First-principles data

| compound | functional | energy relative to the Pca21 structure [meV/atom] |
|---|---|---|
| fluorite hafnium dioxide | DFT-r2SCAN | 60.58 |